With r2SCAN, we obtain for NiAlIO6 (P42nm) an elastic constant C<sub>11</sub> of 279 GPa, an elastic constant C<sub>12</sub> of 167 GPa, an elastic constant C<sub>13</sub> of 124 GPa, an elastic constant C<sub>33</sub> of 437 GPa, an elastic constant C<sub>44</sub> of 113 GPa and an elastic constant C<sub>66</sub> of 177 GPa.

With r2SCAN+rVV10, we obtain for PdSnSe<sub>4</sub> (palladium tin selenide) (C2/m) an elastic constant C<sub>46</sub> of -6.6 GPa.

With r2SCAN, we obtain for YOsB<sub>4</sub> (yttrium osmium boride) (Pbam) an elastic constant C<sub>11</sub> of 520 GPa, an elastic constant C<sub>12</sub> of 110 GPa, an elastic constant C<sub>13</sub> of 116 GPa, an elastic constant C<sub>22</sub> of 518 GPa, an elastic constant C<sub>23</sub> of 117 GPa and an elastic constant C<sub>33</sub> of 474 GPa.

With r2SCAN, we obtain for Nb<sub>3</sub>O<sub>7</sub>F (Cm) an elastic constant C<sub>46</sub> of -0.8 GPa.

Calculations on YScO<sub>2</sub> (yttrium scandium oxide) (R-3m) with r2SCAN yield an elastic constant C<sub>11</sub> of 181 GPa, an elastic constant C<sub>12</sub> of 68.7 GPa, an elastic constant C<sub>13</sub> of 91.4 GPa, an elastic constant C<sub>33</sub> of 276 GPa, an elastic constant C<sub>44</sub> of 55.3 GPa and an elastic constant C<sub>14</sub> of -12.6 GPa.

With r2SCAN+rVV10, we obtain for C<sub>4</sub>H<sub>12</sub>BN (P-1) an elastic constant C<sub>45</sub> of -0.3 GPa, an elastic constant C<sub>46</sub> of -1.5 GPa and an elastic constant C<sub>56</sub> of 1.0 GPa.

Calculations on FeSc<sub>2</sub>SnO<sub>6</sub> (iron scandium tin oxide) (P1) with r2SCAN+U yield an elastic constant C<sub>44</sub> of 58.0 GPa, an elastic constant C<sub>55</sub> of 73.8 GPa, an elastic constant C<sub>66</sub> of 73.8 GPa, an elastic constant C<sub>14</sub> of -0.2 GPa, an elastic constant C<sub>15</sub> of 3.6 GPa and an elastic constant C<sub>16</sub> of 2.8 GPa.

With r2SCAN, we obtain for CaMg<sub>4</sub>Zn<sub>2</sub> intermetallic (P4<sub>2</sub>/mnm) an elastic constant C<sub>11</sub> of 57.2 GPa, an elastic constant C<sub>12</sub> of 33.4 GPa, an elastic constant C<sub>13</sub> of 32.2 GPa, an elastic constant C<sub>33</sub> of 70.7 GPa, an elastic constant C<sub>44</sub> of 28.5 GPa and an elastic constant C<sub>66</sub> of 22.4 GPa.

Calculations on Sr<sub>5</sub>Ge<sub>2</sub>N<sub>6</sub> (C2/c) with r2SCAN yield an elastic constant C<sub>44</sub> of 40.1 GPa, an elastic constant C<sub>55</sub> of 45.3 GPa, an elastic constant C<sub>66</sub> of 38.7 GPa, an elastic constant C<sub>15</sub> of -0.6 GPa, an elastic constant C<sub>25</sub> of -5.2 GPa and an elastic constant C<sub>35</sub> of -17.2 GPa.

Calculations on LaMgAgIn (F-43m) with r2SCAN yield an elastic constant C<sub>11</sub> of 76.6 GPa, an elastic constant C<sub>12</sub> of 47.2 GPa and an elastic constant C<sub>44</sub> of 25.3 GPa.

Calculations on Ba<sub>4</sub>CuInS<sub>6</sub> (barium copper indium sulfide) (P2<sub>1</sub>/c) with r2SCAN+rVV10 yield an elastic constant C<sub>44</sub> of 26.4 GPa, an elastic constant C<sub>55</sub> of 23.6 GPa, an elastic constant C<sub>66</sub> of 30.0 GPa, an elastic constant C<sub>15</sub> of 4.4 GPa, an elastic constant C<sub>25</sub> of 1.9 GPa and an elastic constant C<sub>35</sub> of 3.4 GPa.

Calculations on C<sub>10</sub>H<sub>8</sub>CdN<sub>2</sub>O<sub>2</sub>S<sub>2</sub> (P2<sub>1</sub>/c) with r2SCAN+rVV10 yield an elastic constant C<sub>11</sub> of 39.3 GPa, an elastic constant C<sub>12</sub> of 11.2 GPa, an elastic constant C<sub>13</sub> of 14.5 GPa, an elastic constant C<sub>22</sub> of 30.2 GPa, an elastic constant C<sub>23</sub> of 16.3 GPa and an elastic constant C<sub>33</sub> of 30.1 GPa.

Calculations on K<sub>2</sub>CoP<sub>4</sub>O<sub>12</sub> (Cc) with r2SCAN+U yield an elastic constant C<sub>46</sub> of 1.9 GPa.

With r2SCAN, we obtain for Sr<sub>2</sub>Pd<sub>4</sub>AlGe<sub>3</sub> (strontium palladium aluminum germanide) (P-4m2) an elastic constant C<sub>11</sub> of 140 GPa, an elastic constant C<sub>12</sub> of 51.5 GPa, an elastic constant C<sub>13</sub> of 81.2 GPa, an elastic constant C<sub>33</sub> of 125 GPa, an elastic constant C<sub>44</sub> of 43.1 GPa and an elastic constant C<sub>66</sub> of 22.0 GPa.

Calculations on ZrTaZn<sub>6</sub> intermetallic (P4/mmm) with r2SCAN yield an elastic constant C<sub>11</sub> of 174 GPa, an elastic constant C<sub>12</sub> of 97.7 GPa, an elastic constant C<sub>13</sub> of 97.9 GPa, an elastic constant C<sub>33</sub> of 178 GPa, an elastic constant C<sub>44</sub> of 87.9 GPa and an elastic constant C<sub>66</sub> of 86.4 GPa.

With r2SCAN+rVV10, we obtain for AuAsSe (P21/c) an elastic constant C<sub>44</sub> of 7.1 GPa, an elastic constant C<sub>55</sub> of 3.9 GPa, an elastic constant C<sub>66</sub> of 41.7 GPa, an elastic constant C<sub>15</sub> of -0.9 GPa, an elastic constant C<sub>25</sub> of -6.1 GPa and an elastic constant C<sub>35</sub> of -1.4 GPa.

With r2SCAN, we obtain for Zr<sub>2</sub>Ni<sub>12</sub>P<sub>7</sub> (zirconium nickel phosphide) (P-6) an elastic constant C<sub>11</sub> of 323 GPa, an elastic constant C<sub>12</sub> of 166 GPa, an elastic constant C<sub>13</sub> of 146 GPa, an elastic constant C<sub>33</sub> of 306 GPa and an elastic constant C<sub>44</sub> of 82.7 GPa.

Calculations on C<sub>6</sub>H<sub>8</sub>F<sub>5</sub>NS (P-1) with r2SCAN+rVV10 yield an elastic constant C<sub>45</sub> of 0.7 GPa, an elastic constant C<sub>46</sub> of -1.0 GPa and an elastic constant C<sub>56</sub> of -3.3 GPa.

Calculations on SrZnCr2O8 (R-3) with r2SCAN yield an elastic constant C<sub>15</sub> of -3.2 GPa.

Calculations on Li(O<sub>2</sub>)<sub>4</sub> (R-3m) with r2SCAN+rVV10 yield an elastic constant C<sub>11</sub> of 39.7 GPa, an elastic constant C<sub>12</sub> of 14.2 GPa, an elastic constant C<sub>13</sub> of 10.6 GPa, an elastic constant C<sub>33</sub> of 61.2 GPa, an elastic constant C<sub>44</sub> of 12.3 GPa and an elastic constant C<sub>14</sub> of 0.5 GPa.

Calculations on monoclinic ScOF (P21/c) with r2SCAN yield an elastic constant C<sub>44</sub> of 67.2 GPa, an elastic constant C<sub>55</sub> of 52.3 GPa, an elastic constant C<sub>66</sub> of 70.8 GPa, an elastic constant C<sub>15</sub> of 36.9 GPa, an elastic constant C<sub>25</sub> of -6.3 GPa and an elastic constant C<sub>35</sub> of -16.7 GPa.

With r2SCAN, we obtain for Y3Ag2Ga (P-3m1) an elastic constant C<sub>11</sub> of 115 GPa, an elastic constant C<sub>12</sub> of 54.6 GPa, an elastic constant C<sub>13</sub> of 47.0 GPa, an elastic constant C<sub>33</sub> of 120 GPa, an elastic constant C<sub>44</sub> of 28.8 GPa and an elastic constant C<sub>14</sub> of 8.7 GPa.

With r2SCAN+rVV10, we obtain for Ba2TiSe5 (P21/c) an elastic constant C<sub>11</sub> of 58.5 GPa, an elastic constant C<sub>12</sub> of 33.2 GPa, an elastic constant C<sub>13</sub> of 24.1 GPa, an elastic constant C<sub>22</sub> of 54.0 GPa, an elastic constant C<sub>23</sub> of 23.3 GPa and an elastic constant C<sub>33</sub> of 77.9 GPa.

Calculations on NiP2S6 (C2) with r2SCAN+rVV10 yield an elastic constant C<sub>46</sub> of -0.6 GPa.

Calculations on Mn3Pt4Cu (Pmmm) with r2SCAN yield an elastic constant C<sub>11</sub> of 259 GPa, an elastic constant C<sub>12</sub> of 157 GPa, an elastic constant C<sub>13</sub> of 157 GPa, an elastic constant C<sub>22</sub> of 271 GPa, an elastic constant C<sub>23</sub> of 134 GPa and an elastic constant C<sub>33</sub> of 267 GPa.

Calculations on ZrCuZnSn intermetallic (Pmmm) with r2SCAN yield an elastic constant C<sub>44</sub> of 65.7 GPa, an elastic constant C<sub>55</sub> of 85.0 GPa and an elastic constant C<sub>66</sub> of 69.3 GPa.

Calculations on C<sub>10</sub>H<sub>8</sub>CoN<sub>6</sub>O<sub>4</sub>S<sub>2</sub> (P-1) with r2SCAN+rVV10 yield an elastic constant C<sub>44</sub> of 6.9 GPa, an elastic constant C<sub>55</sub> of 7.7 GPa, an elastic constant C<sub>66</sub> of 14.6 GPa, an elastic constant C<sub>14</sub> of -2.9 GPa, an elastic constant C<sub>15</sub> of 1.9 GPa and an elastic constant C<sub>16</sub> of -5.0 GPa.

With r2SCAN, we obtain for alpha-PbBiVO<sub>5</sub> an elastic constant C<sub>11</sub> of 32.4 GPa, an elastic constant C<sub>12</sub> of 19.5 GPa, an elastic constant C<sub>13</sub> of 17.0 GPa, an elastic constant C<sub>22</sub> of 89.3 GPa, an elastic constant C<sub>23</sub> of 10.5 GPa and an elastic constant C<sub>33</sub> of 90.7 GPa.

Calculations on Sc<sub>6</sub>CrTe<sub>2</sub> (scandium chromium telluride) (P-62m) with r2SCAN yield an elastic constant C<sub>11</sub> of 119 GPa, an elastic constant C<sub>12</sub> of 49.7 GPa, an elastic constant C<sub>13</sub> of 43.3 GPa, an elastic constant C<sub>33</sub> of 93.1 GPa and an elastic constant C<sub>44</sub> of 55.7 GPa.

With r2SCAN, we obtain for Tutton salt Tl<sub>2</sub>Cu(SeO<sub>4</sub>)<sub>2</sub>·6H<sub>2</sub>O an elastic constant C<sub>11</sub> of 38.9 GPa, an elastic constant C<sub>12</sub> of 17.7 GPa, an elastic constant C<sub>13</sub> of 23.9 GPa, an elastic constant C<sub>22</sub> of 37.8 GPa, an elastic constant C<sub>23</sub> of 16.8 GPa and an elastic constant C<sub>33</sub> of 38.8 GPa.

Calculations on ScTi<sub>4</sub>Ni<sub>5</sub> intermetallic (P4/mmm) with r2SCAN yield an elastic constant C<sub>11</sub> of 202 GPa, an elastic constant C<sub>12</sub> of 140 GPa, an elastic constant C<sub>13</sub> of 108 GPa, an elastic constant C<sub>33</sub> of 237 GPa, an elastic constant C<sub>44</sub> of 49.1 GPa and an elastic constant C<sub>66</sub> of 55.1 GPa.

Calculations on C4H12O10Sr (P-1) with r2SCAN+rVV10 yield an elastic constant C<sub>44</sub> of 10.7 GPa, an elastic constant C<sub>55</sub> of 17.3 GPa, an elastic constant C<sub>66</sub> of 6.0 GPa, an elastic constant C<sub>14</sub> of -0.6 GPa, an elastic constant C<sub>15</sub> of 12.0 GPa and an elastic constant C<sub>16</sub> of 1.0 GPa.